At the DD-r²SCAN level, Hf on Mg's site in MgO (Fm-3m) (net spin 0 μB at charge +2 and 1 μB at charge +1) shows a configuration-coordinate difference ΔQ between the q = +2 and q = +1 equilibrium geometries of 1.14 amu^½ Å and a maximum ionic displacement between the +2 and +1 charge states of 0.11 angstrom.

At the HSE level, the C vacancy neighboring H at an interstitial site in 4H-silicon carbide (P63mc) (on the quasi-cubic site of C, net spin 0 μB at charge +1 and 1 μB at charge 0) shows a configuration-coordinate difference ΔQ between the q = +1 and q = 0 equilibrium geometries of 1.11 amu^½ Å and a maximum ionic displacement between the +1 and 0 charge states of 0.12 angstrom.

At the r²SCAN level, Ag on Si's site in zinc-blende SiGe (F-43m) (an ordered alloy, net spin 2 μB at charge +1 and 1 μB at charge 0) (remark: the spin is unsure) shows a configuration-coordinate difference ΔQ between the q = +1 and q = 0 equilibrium geometries of 2.30 amu^½ Å and a maximum ionic displacement between the +1 and 0 charge states of 0.11 angstrom.

At the HSE level, O interstitial near the amorphous HfO2/amorphous InGaZn4O7 interface (0.1 Å into the amorphous InGaZn4O7 from interface 2, bonded to 2 O at charge +2, bonded to 1 Ga + 1 Hf + 1 Zn at charge -2) (remark: one site in one model; a metastable level; the glass itself may hold the carrier; this method missed its lab check; includes rebonding) shows a configuration-coordinate difference ΔQ between the 0 and -1 charge states of 19.0 amu^½ Å.

At the r²SCAN level, Co incorporated on the Al sublattice in corundum (alumina) (net spin 2 μB at charge 0 and 3 μB at charge -1, in a metastable form at charge 0) (remark: a lower electronic state was found) shows a configuration-coordinate difference ΔQ between the q = 0 and q = -1 equilibrium geometries of 1.49 amu^½ Å and a maximum ionic displacement between the 0 and -1 charge states of 0.14 angstrom.

According to HSE, a vacant O site near the interface of the Hf0.5Zr0.5O2/SiO2 stack on the (001) face of Si (0.9 Å into the amorphous SiO2 from interface 2, the first interface of SiO2 with Hf0.5Zr0.5O2, at a site bonded to 1 Si + 1 Zr) (remark: one site in one model; one charge is only metastable; includes a wider rearrangement of the stack; this method missed its lab check; includes rebonding) has a configuration-coordinate difference ΔQ between the +2 and +1 charge states of 19.6 amu^½ Å.

At the DD-r²SCAN level, Tc incorporated on the Sn sublattice in tetragonal rutile tin dioxide (net spin 2 μB at charge +1 and 3 μB at charge 0) shows a configuration-coordinate difference ΔQ between the q = +1 and q = 0 equilibrium geometries of 1.34 amu^½ Å and a maximum ionic displacement between the +1 and 0 charge states of 0.10 angstrom.

According to HSE, Pd on Al's site in wurtzite AlN (P63mc) (net spin 2 μB at charge -1 and 1 μB at charge -2) has a configuration-coordinate difference ΔQ between the q = -1 and q = -2 equilibrium geometries of 1.44 amu^½ Å and a maximum ionic displacement between the -1 and -2 charge states of 0.11 angstrom.

According to DD-r²SCAN, Bi on Si's site next to Sb on Si's site in diamond cubic Si (Fd-3m) (net spin 1 μB at charge +1 and 0 μB at charge 0) (remark: it has rearranged away from the named sites; the pair isn't bound at some charges) has a configuration-coordinate difference ΔQ between the q = +1 and q = 0 equilibrium geometries of 10.30 amu^½ Å and a maximum ionic displacement between the +1 and 0 charge states of 0.73 angstrom.

According to HISS, Ag on C's site in C (Fd-3m) (net spin 3 μB at charge 0 and 2 μB at charge -1) (remark: the spin is unsure) has a configuration-coordinate difference ΔQ between the q = 0 and q = -1 equilibrium geometries of 0.77 amu^½ Å and a maximum ionic displacement between the 0 and -1 charge states of 0.06 angstrom.

According to HSE, an O vacancy near the interface of HfSiO4 on Si(001) (2.7 Å into the amorphous HfSiO4 from interface 1, the upper (001) face of Si against HfSiO4, at a site bonded to 2 Hf + 1 Si) (remark: one site in one model; includes a wider rearrangement of the stack; not converged with the cell's size; a lower structure may be missing; this method missed its lab check; includes rebonding) has a configuration-coordinate difference ΔQ between the +2 and 0 charge states of 23.3 amu^½ Å.

According to HSE, Li on Zn's site next to interstitial F in InGaZnO4 (P2/m) (with its cations ordered, net spin 2 μB at charge 0 and 1 μB at charge -1) (remark: the same atoms are lower as another defect) has a configuration-coordinate difference ΔQ between the q = 0 and q = -1 equilibrium geometries of 3.68 amu^½ Å and a maximum ionic displacement between the 0 and -1 charge states of 0.23 angstrom.